With r2SCAN ΔSCF on r2SCAN+rVV10 geometries, we obtain for a surface Al atom (bonded to 2 F and O, and to C of the adsorbate; level with the adsorbate-free surface's top heavy atom) beside reacted InMe3 (split into C2H6In (on F) and CH3 (on Al)) on amorphous Al2O3 with 7.2 F per nm² (coverage 0.90 per nm²) (remark: its lab check passed, but had no case like this; one small patch, and a learned potential made the glass; the surface is metastable, as it has a lower form; its calibration, in a metal, may not carry over; other products may be lower) an Al 2p3/2 binding energy (referenced to the vacuum level of the adsorbate-free surface, calibrated to one measured line) of 81.20 eV.